r2SCAN+SOC predicts that ordered Cd₀.₂Zn₀.₈Te (P3m1) has an intrinsic σ/τ at 600 K of 2.1e-05 ×10¹⁸ per Ω m s and an intrinsic σ/τ at 900 K of 0.0016 ×10¹⁸ per Ω m s.

DFT-r2SCAN predicts that SrZrF₆ (Cmme) has a ΔE_hull of 0.0 meV atom⁻¹, a crystal binding energy relative to isolated atoms of 5.76 eV/atom and a crystal density of 4.41 g/cm^3.

r2SCAN+rVV10 predicts that AgV₂F₁₂ (P1̄) has a net spin moment of 0.07 μB per atom.

HSE06+SOC gives electrons in Bi2Sn3Se6 (R-3m) a Seebeck coefficient at 300 K and a carrier concentration of 1e+18 cm⁻³ of 66 μV/K, a Seebeck coefficient at 300 K and a carrier concentration of 1e+19 cm⁻³ of -110 μV/K and a Seebeck coefficient at 300 K and a carrier concentration of 1e+20 cm⁻³ of -81 μV/K.